Task: estimate the HSE06 band edges on the r2SCAN+rVV10 line-up result for a shorted capacitor of wurtzite GaN (0001) between Mo-ended MoN(0001) electrodes (8 cation planes thick, NiAs-type MoN strained to fit the film, single domain) (remark: this method missed its lab check; an interface reacted; carriers spilled into the film in r2SCAN+rVV10, so barriers and fields reflect a pinned band edge, not the interface; in GaN, electron barriers came out too high and hole barriers too low).
Answer: electron barrier height for polarization directed away from the interface 0.20 eV, electron barrier height for polarization directed toward the interface 0.79 eV, φBp at the interface where P points from the electrode into the film 3.03 eV and hole barrier height for polarization directed toward the interface 2.44 eV